Simulation summary

crystal; symmetry; system; method; remark; density of states N(E) averaged over approximately E_F ± 0.4 eV [states/eV per atom]
Ni₄Pd₃PtSi₈; Pm, #6; neutral v_Pd (site 1 of 3), 32-atom supercell; OFR2; -; 0.287
HfN₃Y₂; I4/mmm, #139; Ta_Y, on 1 of 10 sublattice sites; r2SCAN-L; -; 0.209
AuInNiPd; Pmmm, #47; -; MS1; -; 0.489
Sc2AsSe; R-3m; -; DFT (LDA); -; 0.433
NbPt₉Zr₂; P4/mmm, #123; Cu_Pt (site 2 of 4), on 1 of 18 sublattice sites; r2SCAN+rVV10; doubtful: the average over energy may be far from the value at the Fermi level itself, and can even change the other way; 0.750
Au₂Nb₃; I4/mmm, #139; -; hybrid DFT (HSE06); -; 0.492
RuZr₅; P4/mmm, #123; neutral v_Ru, 24-atom supercell; HSEsol; doubtful: the average over energy may be far from the value at the Fermi level itself, and can even change the other way; 0.912
Ga₈Mg₃Sr₃; C2/m, #12; Sn_Ga (5-fold site), on 1 of 16 sublattice sites; DFT (r2SCAN); -; 0.295